With DFT (PBEsol), we obtain for a CaTiO3-based perovskite alloy with 6 Y on the Ca sublattice and 6 Al on the Ti sublattice per 8 formula units (one quasi-random cell, stress-free, space group Pm, pseudocubic axes a ≤ b ≤ c) (remark: not checked against measurements) a lattice parameter a of 3.711 Å, a lattice parameter b of 3.731 Å, a length of lattice vector c of 3.741 Å and a V per formula unit of 51.77 Å³.
Calculations on a Ga atom (bonded to 4 O; 3.71 Å from the defect) at an O vacancy holding one H (charge +1; as H on metal; the missing O was bonded to 2 Ga and 2 Zn; nearest metals Ga at 1.8 Å, Ga at 1.9 Å, Zn at 2.6 Å, Zn at 3.3 Å and Zn at 3.6 Å) in low-density amorphous InGaZnO4 (5.24 g/cm³) with DFT (r2SCAN) (remark: not checked against measurements; a learned potential made the glass; without the cell's charged background, about 0.2 eV higher per unit of positive charge; with the core hole its sign may differ) yield a Ga 1s binding energy shift without final-state effects, relative to the Ga average in the defect-free film of -0.47 eV and an initial-state Ga 1s core-level binding energy shift relative to the same atom in the defect-free structure of -0.14 eV.
With HSE06 (relaxed in HSE06), we obtain for N on O's site in amorphous In-Ga-Zn oxide (In:Ga:Zn = 2:1:2) (at an O site originally bonded to Ga at 1.82 Å, Ga at 1.85 Å, Zn at 1.98 Å) (remark: a learned potential made the glass; not checked against measurements, and a related check on crystals missed; one site in one model) a correlation energy U including structural relaxation of 0.02 eV.
With ωB97M-V//ωB97X-D3(BJ), we obtain for the gas-phase dissociative ionization e⁻ + NiPr2 → CH3CHNCH(CH3)2 + CH3⁺ + 2 e⁻ (parent molecule: diisopropylaminyl radical) (remark: not checked against measurements) a 0 K thermochemical threshold energy of 10.53 eV.
With unimolecular rate theory on r2SCAN-D4//PBE0-D3(BJ), we obtain for gaseous HCHO (10 Pa in 100 Pa of N2) (remark: the same calculation in ωB97M-V missed its lab check on main-group rates) a log10(total rate constant/s⁻¹) for single-step unimolecular thermal decomposition at 100 °C of -34.7, a log10(total rate constant/s⁻¹) for single-step unimolecular thermal decomposition at 200 °C of -25.1, a log10(total rate constant/s⁻¹) for single-step unimolecular thermal decomposition at 300 °C of -18.9 and a log10(total rate constant/s⁻¹) for single-step unimolecular thermal decomposition at 400 °C of -14.5.
Calculations on the CO⁺ + RuCl2(CO)3 + 2e⁻ fragmentation channel of gas-phase RuCl2(CO)4 under electron impact with PBE0-D3(BJ)//ωB97X-D3(BJ) (remark: not checked against measurements) yield a 0 K thermochemical threshold energy of 15.18 eV.
With harmonic transition-state theory on optB88-vdW//rev-vdW-DF2, we obtain for the elementary step CH3CH2C* + * → CH3CHC* + H* on Co(0001) (remark: the same calculation in rev-vdW-DF2 missed its lab check on barriers) a log10 of the forward rate constant in s⁻¹ at 200 °C of 6.7, a log10 of the forward rate constant in s⁻¹ at 300 °C of 7.8, a log10 of the forward rate constant in s⁻¹ at 400 °C of 8.5 and a lg(k_rev/s⁻¹) at 300 °C, site-normalised, unit coverages of 8.1.
Calculations on a C atom (in C5H9N2, which has no bond to the surface; bonded to 3 H and N; C-N 1.45 Å) of reacted 1,3-dimethylimidazol-2-ylidene (turned into C5H9N2 (with H from the slab, with no bond to the surface)) on Si(100)-(2×1) with every dimer capped by one OH and one H, the OH groups aligned on one side of the row (coverage 0.85 per nm²) with HSE06 ΔSCF on r2SCAN+rVV10 geometries (remark: other products may be lower) yield a C 1s binding energy (referenced to the vacuum level of the adsorbate-free surface, calibrated to one measured line) of 292.26 eV.